Relaxed structures from a DFT study of Li on Zn's site next to a vacancy of Se in ZnSe (F-43m)

They can include metastable forms, forms that only their symmetry keeps from distorting, and reference structures, such as a clean host or a free molecule. Many lattices were held, and may come from another functional. Learned potentials proposed many of the starting structures, and made any amorphous part.

A supercell with the defect (1 Li, 31 Se and 31 Zn atoms, charge +1), relaxed in r2SCAN:
63
Lattice="0 11.333 0 -11.333 0 0 0 0 11.333" pbc="T T T"
Zn -0.018 0.008 0.017
Zn -2.834 2.831 0.014
Zn -8.5 2.867 0.026
Zn -5.658 5.648 0.02
Zn -0.003 5.663 0.003
Zn -8.481 8.518 0.043
Zn -2.802 8.501 0.022
Zn -5.671 11.329 0.053
Se -9.928 1.433 1.396
Se -4.246 1.42 1.428
Se -7.066 4.25 1.418
Se -1.413 4.253 1.413
Se -9.909 7.09 1.405
Se -4.233 7.074 1.396
Se -7.08 9.921 1.434
Se -1.418 9.934 1.415
Zn -8.484 0.059 2.807
Zn -0.015 2.832 2.835
Zn -8.498 5.645 2.802
Zn -2.835 5.651 2.834
Zn -5.606 8.52 2.807
Zn -0.026 8.499 2.799
Zn -5.694 2.8 2.865
Zn -2.865 11.305 2.865
Se -7.122 1.418 4.247
Se -1.429 1.42 4.246
Se -4.246 4.237 4.246
Se -9.926 4.271 4.233
Se -7.037 7.067 4.216
Se -1.397 7.072 4.233
Se -4.248 9.88 4.249
Se -9.936 9.958 4.213
Zn -8.842 8.157 5.295
Li -5.55 0.119 5.551
Zn -8.48 2.86 5.605
Zn -2.808 8.517 5.606
Zn -2.865 2.801 5.695
Zn -5.669 5.614 5.672
Zn -0.018 5.648 5.658
Zn -0.053 11.328 5.669
Se -9.933 1.451 7.037
Se -4.213 7.064 7.041
Se -4.248 1.42 7.122
Se -7.079 4.232 7.08
Se -1.415 4.249 7.066
Se -9.924 7.075 7.109
Se -1.434 9.92 7.078
Zn -2.806 0.06 8.48
Zn -5.607 2.859 8.484
Zn -0.021 2.864 8.498
Zn -8.481 5.623 8.482
Zn -2.799 5.641 8.5
Zn -0.043 8.518 8.481
Zn -8.842 0.371 8.842
Zn -5.294 8.156 8.844
Se -1.395 1.433 9.926
Se -7.041 1.453 9.936
Se -9.909 4.261 9.909
Se -4.233 4.27 9.928
Se -7.109 7.075 9.925
Se -1.404 7.09 9.909
Se -9.924 9.89 9.924
Se -4.215 9.962 9.933

A supercell with the defect (1 Li, 31 Se and 31 Zn atoms, charge +1), relaxed in HSE06:
63
Lattice="0 11.333 0 -11.333 0 0 0 0 11.333" pbc="T T T"
Zn -5.665 0.001 0.047
Zn -0.027 0.01 0.028
Zn -2.829 2.836 0.01
Zn -8.495 2.865 0.02
Zn -5.656 5.638 0.028
Zn -8.474 8.524 0.041
Zn -2.801 8.505 0.02
Se -9.921 1.432 1.398
Se -4.242 1.424 1.426
Se -7.064 4.238 1.429
Se -1.406 4.26 1.406
Se -9.905 7.095 1.405
Se -4.234 7.078 1.398
Se -7.073 9.927 1.431
Se -1.429 9.936 1.428
Zn -8.468 0.066 2.811
Zn -0.011 2.836 2.831
Zn -8.494 5.647 2.801
Zn -2.83 5.656 2.83
Zn -5.6 8.532 2.811
Zn -0.02 8.506 2.8
Zn -5.689 2.788 2.878
Zn -2.879 11.31 2.879
Se -1.427 1.423 4.243
Se -4.243 4.24 4.243
Se -9.921 4.27 4.234
Se -7.035 7.072 4.213
Se -1.397 7.08 4.234
Se -9.928 9.965 4.214
Se -7.097 1.392 4.275
Se -4.276 9.904 4.276
Zn -8.838 8.161 5.302
Li -5.636 0.033 5.634
Zn -8.468 2.856 5.599
Zn -2.811 8.533 5.6
Zn -0.047 0.001 5.665
Zn -2.879 2.787 5.69
Zn -5.666 5.619 5.665
Zn -0.028 5.64 5.657
Se -9.927 1.452 7.034
Se -4.213 7.07 7.034
Se -4.276 1.39 7.097
Se -7.073 4.235 7.072
Se -1.428 4.238 7.063
Se -9.928 7.071 7.108
Se -1.43 9.926 7.073
Zn -2.81 0.066 8.467
Zn -5.6 2.856 8.467
Zn -0.019 2.866 8.493
Zn -8.474 5.626 8.475
Zn -2.801 5.646 8.494
Zn -0.041 8.524 8.475
Zn -8.839 0.366 8.841
Zn -5.299 8.159 8.839
Se -1.396 1.432 9.92
Se -7.034 1.454 9.928
Se -9.904 4.261 9.904
Se -4.234 4.269 9.92
Se -7.106 7.069 9.93
Se -1.406 7.094 9.905
Se -9.929 9.891 9.93
Se -4.213 9.965 9.928
Zn -11.328 5.67 11.328

A supercell with the defect (1 Li, 31 Se and 31 Zn atoms, charge +1), relaxed in PBEsol:
63
Lattice="0 11.333 0 -11.333 0 0 0 0 11.333" pbc="T T T"
Zn -0.022 0.012 0.022
Zn -2.837 2.83 0.019
Zn -8.502 2.865 0.025
Zn -5.654 5.644 0.022
Zn -0.003 5.662 0.004
Zn -8.479 8.52 0.043
Zn -2.801 8.497 0.025
Zn -5.671 11.327 0.051
Se -9.93 1.435 1.399
Se -4.248 1.419 1.431
Se -7.068 4.25 1.415
Se -1.414 4.252 1.414
Se -9.909 7.089 1.404
Se -4.232 7.069 1.399
Se -7.078 9.922 1.436
Se -1.415 9.931 1.415
Zn -8.483 0.061 2.804
Zn -0.019 2.83 2.838
Zn -8.5 5.642 2.8
Zn -2.836 5.648 2.837
Zn -5.606 8.517 2.804
Zn -0.023 8.498 2.8
Zn -5.695 2.808 2.859
Zn -2.858 11.304 2.858
Se -7.125 1.429 4.238
Se -1.431 1.418 4.248
Se -4.248 4.236 4.248
Se -9.929 4.269 4.232
Se -7.039 7.061 4.207
Se -1.397 7.07 4.231
Se -4.237 9.875 4.238
Se -9.939 9.961 4.207
Zn -8.859 8.141 5.284
Li -5.524 0.143 5.524
Zn -8.483 2.863 5.605
Zn -2.803 8.518 5.605
Zn -2.859 2.807 5.696
Zn -5.672 5.616 5.671
Zn -0.021 5.645 5.655
Zn -0.051 11.328 5.672
Se -9.939 1.46 7.039
Se -4.207 7.061 7.038
Se -4.238 1.428 7.126
Se -7.078 4.23 7.078
Se -1.416 4.251 7.067
Se -9.934 7.066 7.11
Se -1.435 9.921 7.079
Zn -2.803 0.06 8.483
Zn -5.605 2.863 8.483
Zn -0.024 2.866 8.501
Zn -8.479 5.622 8.48
Zn -2.801 5.643 8.501
Zn -0.044 8.52 8.481
Zn -8.858 0.384 8.859
Zn -5.283 8.14 8.858
Se -1.398 1.435 9.929
Se -7.038 1.46 9.939
Se -9.91 4.262 9.91
Se -4.231 4.269 9.929
Se -7.108 7.065 9.934
Se -1.404 7.089 9.911
Se -9.934 9.891 9.934
Se -4.207 9.96 9.939

A supercell with the defect (1 Li, 31 Se and 31 Zn atoms, charge +1), relaxed in RPBE:
63
Lattice="0 11.333 0 -11.333 0 0 0 0 11.333" pbc="T T T"
Zn -0.017 0.002 0.016
Zn -2.834 2.833 0.009
Zn -8.487 2.854 0.009
Zn -5.665 5.649 0.018
Zn -0.002 5.663 0.002
Zn -8.479 8.519 0.05
Zn -2.813 8.513 0.009
Zn -5.672 11.326 0.054
Se -9.92 1.433 1.395
Se -4.244 1.421 1.427
Se -7.064 4.239 1.426
Se -1.413 4.254 1.413
Se -9.909 7.09 1.41
Se -4.234 7.081 1.395
Se -7.077 9.921 1.441
Se -1.426 9.936 1.424
Zn -8.467 0.074 2.813
Zn -0.01 2.833 2.835
Zn -8.486 5.656 2.812
Zn -2.834 5.657 2.834
Zn -5.591 8.533 2.815
Zn -0.01 8.513 2.81
Zn -5.694 2.785 2.88
Zn -2.879 11.306 2.88
Se -1.427 1.422 4.246
Se -4.246 4.239 4.244
Se -9.918 4.272 4.235
Se -7.023 7.083 4.224
Se -1.394 7.08 4.234
Se -9.917 9.976 4.223
Se -7.082 1.375 4.289
Se -4.288 9.917 4.29
Zn -8.806 8.194 5.338
Li -5.645 0.021 5.646
Zn -8.466 2.852 5.591
Zn -2.813 8.532 5.592
Zn -2.881 2.787 5.694
Zn -5.672 5.613 5.672
Zn -0.015 5.651 5.665
Zn -0.053 11.327 5.672
Se -9.915 1.441 7.023
Se -4.225 7.083 7.023
Se -4.29 1.378 7.083
Se -7.078 4.226 7.078
Se -1.426 4.241 7.062
Se -9.92 7.081 7.121
Se -1.44 9.922 7.079
Zn -2.814 0.075 8.466
Zn -5.592 2.854 8.468
Zn -0.01 2.854 8.484
Zn -8.48 5.617 8.48
Zn -2.812 5.657 8.486
Zn -0.049 8.52 8.481
Zn -8.804 0.328 8.806
Zn -5.341 8.194 8.803
Se -7.023 1.442 9.917
Se -1.395 1.432 9.918
Se -9.909 4.255 9.907
Se -4.234 4.273 9.919
Se -7.12 7.079 9.92
Se -1.41 7.091 9.909
Se -9.919 9.88 9.921
Se -4.226 9.975 9.915
